Simulation summary

the gas-phase protolysis IrH2F4 + H2 → IrH3F3 + HF was studied in ωB97X-D3(BJ) (remark: a species has a lower, rearranged form), where its length of the first reactant's iridium–fluorine bond undergoing reaction equals 1.89 Å, its Ir–F Mayer bond order in the first reactant (reacting bond) equals 0.82 and its atomic charge of Ir in the first reactant from Hirshfeld population analysis equals 0.66 e. Within ωB97X-D3(BJ), the vapor-phase ligand redistribution IrF6 + Al(N(CH3)2)3 → Ir(N(CH3)2)F5 + Al(N(CH3)2)2F is found to have a length of the first reactant's iridium–fluorine bond undergoing reaction of 1.83 Å, an Ir–F Mayer bond order in the first reactant (reacting bond) of 0.96, an atomic charge of Ir in the first reactant from Hirshfeld population analysis of 0.87 e, a length of the reacting Al–N bond in the second reactant of 1.78 Å, a MBO(Al–N) for the reacting bond in the second reactant of 1.11 and a q_Hirshfeld(Al) in reactant 2 of 0.58 e.